First-principles data

crystal & symmetry & method & remark & result \\
\hline
GaMo & No. 63 & r²SCAN & without LO-TO splitting & highest phonon wavenumber at q = 0 (without LO–TO splitting) 270 1/cm \\
CdSiSr & No. 194 & SCAN & - & formation energy from the elements -0.43 eV atom⁻¹ \\